First-principles data

* amorphous InGaZnO4, Zn atom (neighbours O at 1.94, 2.01 and 2.04 Å; H at 1.68 Å; nearest metal In at 2.94 Å; 1.68 Å from the defect) at an O vacancy holding one H (charge -1; as H on metal; the missing O was bonded to 3 In and 1 Zn; nearest metals In at 1.7 Å, Zn at 1.7 Å, In at 2.1 Å, In at 2.5 Å and Ga at 3.6 Å): HSE06 ΔSCF on r2SCAN geometries (remark: not checked against measurements; a learned potential made the glass; it may ionize in a larger cell; metals trap two of the electrons, and in HSE06 such forms are almost never as stable as charge +1; without the cell's charged background, about 0.2 eV higher per unit of positive charge) XPS chemical shift ΔEb of the Zn 2p level relative to its mean in the defect-free film -0.23 eV
* bare GaAs(110), surface Ga atom (bonded to 3 As, and to C of the adsorbate; 0.1 Å below the adsorbate-free surface's top heavy atom) beside the adsorbed product of the step AlMe3 → AlMe2* + Me*, coverage 0.74 per nm²: PBEsol ΔSCF on r2SCAN+rVV10 geometries (remark: its lab check passed, but had no case like this; its calibration, in a metal, may not carry over; the product may have lower forms) EB(Ga 2p3/2) (adsorbate-free surface E_vac = 0, calibrated to one experimental line) 1121.35 eV
* tantalum impurity at the CSL Σ9 (114)[1-10] symmetric tilt boundary in fcc iridium, solute coverage of one atom per 1.25 nm²: r2SCAN (remark: not checked against measurements; the parted cell's thin grains changed as it relaxed) E(solute at its most stable site on either fracture surface) − E(solute on a substitutional site in bulk Ir) -0.50 eV
* monoclinic HfO2, barium-fluorine pair (Ba_{Hf}–F_{i}), charge -3, on the O site with 3 Hf at 2.04 to 2.14 Å, atom: F with 3 Hf at 2.19 to 2.59 Å, 7 O at 2.32 to 2.81 Å and 1 Ba at 2.54 Å, part of the defect: r2SCAN ΔSCF (remark: such values missed their lab check, which had only other elements) F 1s XPS chemical shift vs. F on the O site (q = +1) -2.25 eV, initial-state contribution to the F 1s core-level shift relative to substitutional F on the O site in charge state +1 -2.12 eV, final-state component of the F 1s CLS (vs. F_O with q = +1) -0.13 eV
* clean GaN(10-10) slab, C atom (in C6O5W; bonded to O and W, and to N of the surface) of reacted W(CO)6 (split into C6O5W (on Ga and N) and O (on Ga)), surface coverage 1.01 nm⁻²: r2SCAN on r2SCAN+rVV10 geometries (remark: other products may be lower; less sure, as electrons probably drifted into a level that the hole pulls down) QTAIM charge of C in the presence of the core hole, including the hole's charge 0.10 e, extra electrons in the adsorbate's Bader volumes with the core hole relative to the ground state (overestimate of charge transfer) 0.89
* (Zn, Ta) co-doped BaTiO3 perovskite (1 Zn and 2 Ta on Ti sites per 8 f.u.), most stable configuration found, fully relaxed, monoclinic Cm, pseudocubic a ≤ b ≤ c: PBEsol (remark: not checked against measurements; includes local shifts around the defects) mean Ti polar displacement along the a axis 0.061 Å, average polar shift of Ti in the b direction 0.102 Å, avg. Ti polar shift ∥ c 0.102 Å
* glassy WO3, reaction W-O + H2O → W-OH + H-O of one molecule with one W-O bond, product state for one 2.06 Å W–O bond chosen for a low-energy transition state, attacked W bonded to 6 O, leaving O bonded to 2 W with a bond angle of 105°: r2SCAN+rVV10 (remark: a learned potential made the glass; other bonds change too; its cells are open ones, with large voids; the molecule falls apart with no barrier) Bader charge on the attacked W atom 3.00 e, AIM charge on the departing oxygen atom -1.09 e, Bader effective charge of the O atom originating from the molecule -1.20 e, partial charge (Bader) on the transferred H 0.69 e
* (101) face of alpha-cristobalite SiO2 carrying 4.9 hydroxyls per square nanometre as single silanols, C atom (in C10H31N5Ta; bonded to 3 H and N; one of 10 alike) of reacted Ta(NMe2)5 (turned into C10H31N5Ta (with H from the slab, on O)), surface coverage 0.61 nm⁻²: PBEsol ΔSCF on r2SCAN+rVV10 geometries (remark: not checked against measurements; other products may be lower) core-level C 1s binding-energy shift relative to C bonded to 3 H and N in gaseous Ta(NMe2)5 0.18 eV
* the aqueous cleavage of the Si-N bond of Si(OH)3-N(CH3)SiH3 (a cluster model of SiCN) by F⁻, 3 further explicit waters, etchant at 1 mol/L, associative path: ωB97M-V/C-PCM//B3LYP-D4 (remark: this method missed its lab check) complexation free energy at 25 °C (reactant complex minus separated reactants) 6.5 kJ mol⁻¹, Gibbs free energy of the first transition state (Si-F bond formation) relative to the separated reactants at 25 °C 41.0 kJ mol⁻¹, relative free energy ΔG of the adduct IM1 at 25 °C (separated reactants taken as zero) 27.7 kJ mol⁻¹, relative free energy of the second transition structure (H transfer) at 25 °C, with the sum of the isolated reactants set to zero 56.6 kJ mol⁻¹, free energy of intermediate 2 (an adduct) with respect to the isolated reactants at 25 °C 46.6 kJ mol⁻¹, Gibbs free energy change at 25 °C from the isolated reactants to the third transition state (transfer of hydrogen) 52.4 kJ mol⁻¹
* H-Si(111) surface with each top Si atom singly terminated, etch step (*Si)3Si(OCH3) + HCl(g) → (*Si)2SiCl(OCH3) + *SiH (HCl breaking the Si-Si back bond), periodic slab with a lateral area of 1.15 nm²: r2SCAN+rVV10 change Δp in the outward component of the cell's electric dipole moment from the starting surface to the activated complex -0.30 e Å, Hirshfeld partial charge on the reacting chlorine in the transition state -0.19 e, Hirshfeld partial charge on the reacting hydrogen in the transition state -0.04 e, change in outward dipole moment per cell from the initial surface to the adsorbed products -0.01 e Å
* F-43m phase of InP with Sc-for-In substitution at 6.25% of the In positions (doping level 1.2×10²¹ cm⁻³), non-SOC calculation, ordered array of charge-neutral dopants, undoped r2SCAN+rVV10 cell parameters: r2SCAN (remark: not checked against measurements) second Sc d level from the bottom in the conduction band, centroid E − E_VBM 3.90 eV, bottom of the second-lowest scandium d level in the conduction band above the valence band edge 3.68 eV, E_top of the second-lowest Sc d conduction-band level − E_VBM 4.07 eV, fractional occupation of the second-lowest Sc d level in the CB 0.0 %, fraction of the second-lowest Sc d conduction-band state localized on Sc 31 %
* otherwise H-terminated Ge(110), band of the Si-C stretch of CH3 bonded to Si (mixed with the wag of SiH2 bonded to C and Ge; one mode per cell) at the reacting site after the step SiH3CH3(g) → SiH2CH3* + H* (at two bonded surface atoms (bare Ge and bare Ge)), lateral cell size 1.4 nm²: r2SCAN+rVV10 (remark: the product may have lower forms) weight of the assigned motion in the band 75 %
* elementary step CHNC(CH3)NCH* → CHNC(CH3)NC* + H* at the Al/Ru-terminated (110) surface of RuAl: harmonic transition-state theory on optB88-vdW//rev-vdW-DF2 (remark: the same calculation in rev-vdW-DF2 missed its lab check on barriers) log10 of the forward rate constant in s⁻¹ at 200 °C 10.7, log10 of the forward rate constant in s⁻¹ at 300 °C 11.2, log10 of the forward rate constant in s⁻¹ at 400 °C 11.5, lg(k_rev/s⁻¹) at 300 °C, site-normalised, unit coverages 4.7
* anatase TiO2(101) without adsorbates, reaction Ti(CF3COO)* + CF3COOH(g) → Ti(CF3COO)2* + H* (on O) at a top Ti atom (originally bonded to 5 O), lateral cell area of 1.55 nm²: ωB97M-V//r2SCAN+rVV10 (remark: not checked against measurements; a state may be metastable) reaction energy of the ligand uptake step -0.90 eV
* protolytic cleavage of a ligand from Al(CH3)2Cl by (CH3)3CNH2 yielding Al((CH3)3CNH)(CH3)Cl and CH4 in the gas phase: transition-state theory with Eckart tunneling on PW6B95-D3(BJ)//ωB97X-D3(BJ) (remark: the same calculation in ωB97M-V missed its lab check on rates) common logarithm of the high-pressure limiting rate coefficient in cm³ molecule⁻¹ s⁻¹ at 100 °C -17.1, common logarithm of the high-pressure limiting rate coefficient in cm³ molecule⁻¹ s⁻¹ at 200 °C -16.8, common logarithm of the high-pressure limiting rate coefficient in cm³ molecule⁻¹ s⁻¹ at 300 °C -16.6, common logarithm of the high-pressure limiting rate coefficient in cm³ molecule⁻¹ s⁻¹ at 400 °C -16.4
* N3≡Ga• dangling bond near the SiO2/GaN polar-face interfaces, 0.7 Å into the GaN from interface 1, the Ga face, (0001), of GaN against SiO2, total charge 0, reaction: Ga• + H2 → Ga-H + H: HISS (remark: one path at one site in one model; not checked against measurements) reaction energy referenced to isolated reactants, with the products fully separated 1.06 eV
* HfZrO4 (space group Pc), Si on Hf's site next to interstitial O, polar orthorhombic phase, Hf and Zr in alternate (001) planes, charge -2, at a 3-fold site of O, C1 symmetry, local vibrational mode: the 3rd highest of 3 found about its light atoms, mostly of atoms other than the defect's O and Si: RPBE at r2SCAN's lattice (remark: its lab check passed, but had no case like this; may lie within the host's longitudinal optical band) harmonic wavenumber 807 cm⁻¹
* reaction 1/2 [Cu(Me-amd)]2(g) → Cu(s) + CH3CHNCH3(g) + HCN(g) + 1/2 H2(g), Me-amd: N,N'-dimethylacetamidinate: RPBE//rev-vdW-DF2 (remark: this method missed its lab check, putting depositions too far uphill) Gibbs free energy of reaction at 200 °C and 1 bar partial pressure of each gas -0.77 eV, Gibbs free energy of reaction at 300 °C and 1 bar partial pressure of each gas -1.09 eV, Gibbs free energy of reaction at 400 °C and 1 bar partial pressure of each gas -1.40 eV
* amorphous indium-zinc oxide (1:2 In:Zn), O atom (bonded to 2 In and 2 Zn at 1.95 to 2.19 Å), defect-free quenched configuration #4: r2SCAN (remark: such values missed their lab check; a learned potential made the glass) nuclear quadrupole coupling constant C_Q of ¹⁷O 4.92 MHz, quadrupolar asymmetry parameter ηQ 0.11
* bilayer of boron phosphide on WSSe (Se-W-S from the bottom) sliding from AbA Bc to AbA Ca stacking, stacking listed bottom to top, anions in uppercase, layers strained to a common in-plane lattice constant: r2SCAN+rVV10 (remark: not checked against measurements; only one of the two stackings is stable, so it can't switch) electrostatic potential step change (top − bottom, in vacuum) -12.0 mV, switchable P_2D (half the absolute change in vertical dipole per area) 0.053 pC/m
* interstitial H in amorphous Sn-Zn oxide (Sn:Zn = 1:2), Fermi level at the conduction band minimum, against ½H2: HSE06 (relaxed in HSE06) (remark: a learned potential made the glass; not checked against measurements; some of its traps are shallow in r2SCAN, and may ionise in a larger cell) standard deviation of the defect formation energy across sites (q = -1) 0.44 eV, site-to-site spread (1σ) in the formation energy of the -1 state with only the hydride counted for the -1 state 0.40 eV
* glassy La2Si2O7, reaction La-O + H2S → La-SH + H-O of one molecule with one La-O bond, one typical site: 2.43 Å bond, attacked La with 6 O neighbors, leaving O with 1 Si and 2 La neighbors, angles to the bond 116° and 136°: r2SCAN+rVV10 (remark: not checked against measurements; a learned potential made the glass; other bonds change too; the search is unsure in glasses with a metal) pre-reaction complex (PRC) formation energy from the free gas molecule and the empty glass host 0.74 eV
* shorted capacitor of polar (Pca21) Hf0.5Zr0.5O2 (001) on Ti-ended TiN(111) and under Au(111), 8 cation planes thick, ordered alloy, rock-salt TiN and fcc Au strained to fit the film, abrupt single-domain model, polarization counted from cubic fluorite, polarized toward the top interface: PBEsol on r2SCAN+rVV10 geometries (remark: the same calculation in HSE06 missed its lab check; an electrode reconstructed) electron Schottky barrier height with polarization pointing away from the interface 1.07 eV, electron injection barrier at the electrode to which the polarization points 3.13 eV, EF − EV at the interface that the polarisation points away from 3.06 eV, hole Schottky barrier height with polarization pointing toward the interface 1.00 eV
* AlN, zirconium-vacancy pair (Zr_{Al}–V_{Al}), charge +1, spin 3/2, about Cs symmetry, nucleus: Al with 4 N at 1.87 to 1.88 Å, 1.88 Å from the atom with the most spin, mean of 2 alike: HSE06 (remark: the ground state is unsure; the isotropic part lacks core polarization) isotropic component of the aluminum-27 hyperfine interaction -9.72 MHz, ²⁷Al anisotropic hyperfine constant b (A∥ = a + 2b) 0.36 MHz